Computed values

Ru(0001), with a quarter layer of O in hcp hollows (2×2), surface Ru atom (bonded to 9 Ru, and to I of the adsorbate; 1.2 Å below the adsorbate-free surface's top heavy atom) beside intact adsorbed HI, coverage 0.99 per nm²
functional: RPBE ΔSCF on r²SCAN+rVV10 geometries
remark: its lab check passed, but had no case like this; at best metastable, as a reacted form is lower
Ru 3d5/2 BE (vs. EF, one-point calibration to experiment): 279.62 eV
Ru 3d5/2 CLS relative to the substrate component: -0.37 eV